formula & symmetry & theory & remark & energy of formation [eV per atom] \\
\hline
Hg4SSe2Te & Pmm2 & MACE-MPA-0 (machine-learned potential) & - & -0.18 \\
Zr3ZnPtNiAl3 & P-6 & r2SCAN+rVV10 & doubtful: it includes the strain energy of another functional's geometry & -0.80 \\
tetragonal NaAgCdSnO₄ & I4̄ & r2SCAN meta-GGA & - & -1.24 \\
cubic MgWF₆ & Fm3̄m & DFT (PBEsol) & - & -2.69 \\
tetragonal Au₂AgSn & P4/mmm & OFR2 & - & -0.06 \\
orthorhombic LaGaOSe₂ & Aem2 & SevenNet-0+D3(BJ) (machine-learned potential) & - & -1.89 \\
orthorhombic V₂PtSi₂ & Immm & mBEEF & doubtful: it includes the strain energy of another functional's geometry & -0.50 \\
cubic IrZnCuGa & F4̄3m & r2SCAN meta-GGA & - & -0.13 \\